Calculated properties

Calculations on P at the Σ9 (221)[1-10] symmetric tilt grain boundary in fcc Cu (substituting for Cu 2.2 Å from the boundary plane, one solute atom per 0.77 nm²) with r²SCAN (remark: this method missed its lab check) yield a solute binding energy relative to a substitutional site in bulk Cu, negative if bound of -0.24 eV.